At the HSE03 level, Al2NiMo (Fm-3m) (+3% (001) biaxial strain) (remark: without LO-TO splitting) shows an ω_max(Γ) of 314 cm⁻¹. According to PET-MAD-S 1.6 (machine-learned potential), AgPdRhTa (Pmmm) has a K0 of 177 GPa.